Calculated properties

Task: estimate the EAM (force field) result for ZrCuAl (P-62m) (remark: doubtful: it relaxed to a cell whose proportions differ from the given one's by over 8%).
Answer: VRH shear modulus G 32.73 GPa, E_VRH 89.88 GPa, elastic stiffness constant C11 157.1 GPa, elastic stiffness constant C12 104.4 GPa, elastic stiffness constant C13 100.5 GPa and elastic stiffness constant C33 139.4 GPa